DFT results

Crystal	Symmetry	Method	Remark	E_form [eV per atom]
rubidium vanadium fluoride Rb2VF4	I4/mmm	WC	doubtful: it includes the strain energy of another functional's geometry	-2.81
Hf4AgGa	I422	DFT-PBEsol	-	-0.17
scandium hafnium nitride ScHf2N3	P-3m1	DFT-PBEsol	-	-2.00
beryllium mercury selenide BeHg4Se5	I-4	MACE-MPA-0 (machine-learned potential)	-	-0.31
cesium niobium fluoride CsNbF3	Pm-3m	PBEsol+D3(BJ)-ATM	-	-2.12
RhAuCuZn	Pmmm	SevenNet-l3i5 (machine-learned potential)	-	-0.17
W6Ge2P	P-62m	TPSS	doubtful: it includes the strain energy of another functional's geometry	0.10
LiScS2	P-3m1	SCAN	-	-2.05
zirconium platinum silicide Zr2PtSi2	P4/mbm	DFT-HSE06	doubtful: it includes the strain energy of another functional's geometry	-1.16
Al3GaP3N	Amm2	DFT-r2SCAN	-	-0.61
YIrInGa4 intermetallic	P4/mmm	AM05+SOC	doubtful: it includes the strain energy of another functional's geometry	-0.55
ordered In0.75Ga0.25As0.5Sb0.5	C2/m	PET-OMat-S (machine-learned potential)	-	0.02
potassium palladium telluride K2Pd3Te4	Fmmm	DFT-PBEsol	-	-0.59
ordered In0.75Al0.25P0.25As0.75	P3m1	DFT-PBEsol	-	-0.23
Be4IrGa intermetallic	F-43m	MS0	-	-0.46
Al2ScBN4	Pm	DFT-PBEsol	-	-1.19
Hf2MoAg	P4/mmm	MACE-MPA-0 (machine-learned potential)	-	-0.13
YCu2Ga2 intermetallic	I4/mmm	DFT-PBEsol	-	-0.44
TaIrAl	Imma	optPBE-vdW	-	-0.58
P2SSe2	Immm	DFT-r2SCAN	-	0.16
TaTiW6 intermetallic	P4/mmm	WC	doubtful: it includes the strain energy of another functional's geometry	-0.09
B19 RhMo	-	DFT-HSE06	-	-0.23
ordered Sr0.5Ca0.5AuGa	P-3m1	AM05	doubtful: it includes the strain energy of another functional's geometry	-0.65
AlHf2Ti intermetallic	P4/mmm	DFT-PBEsol	-	-0.16